Simulation summary

crystal	symmetry	system	functional	remark	result
Hg6PAs3	R-3m	-	PBEsol	-	Fermi-level density of states 0.474 states/eV per atom
Se (selenium)	C2/m	at 1.5 GPa	SCAN	doubtful: the k-mesh, or the interpolation on it, may be too coarse	Fermi-level density of states 0.073 states/eV per atom
Al₂PBi	R3̄m	on the lattice of Al2PSb	PBEsol	-	Fermi-level density of states 0.384 states/eV per atom; mean magnitude of the group velocity on the Fermi surface 9.791 10⁵ m/s
Ti (titanium)	Im3̄m	-	PBE	-	Fermi-level density of states 2.180 states/eV per atom; mean magnitude of the group velocity on the Fermi surface 3.013 10⁵ m/s
La₂TiGaO₆	P4/mmm	at 20 GPa	PBEsol	doubtful	Fermi-level density of states 0.361 states/eV per atom; spin polarisation of the electronic states near the Fermi level 41.01 %
Tl2TaNbS5O	Pmmm	at 3 GPa	PBE	doubtful	Fermi-level density of states 0.211 states/eV per atom
WReS₂Se₂	P6̄m2	at 6 GPa	PBE+D3(BJ)	doubtful	Fermi-level density of states 0.457 states/eV per atom
Hf3Ti3PtAl2	Amm2	-	RPBE	-	Fermi-level density of states 0.959 states/eV per atom
Fe₃NiP	Pm3̄m	-	PBEsol	doubtful	Fermi-level density of states 1.200 states/eV per atom; spin polarisation of the electronic states near the Fermi level -71.38 %
Ni₆BSn₂	P6̄2m	-	PBEsol	-	Fermi-level density of states 0.514 states/eV per atom
δ1-molybdenum mononitride	-	-	PBE	-	Fermi-level density of states 0.550 states/eV per atom; mean magnitude of the group velocity on the Fermi surface 6.286 10⁵ m/s
NbAl₂	Fddd	-	PBE	-	Fermi-level density of states 1.098 states/eV per atom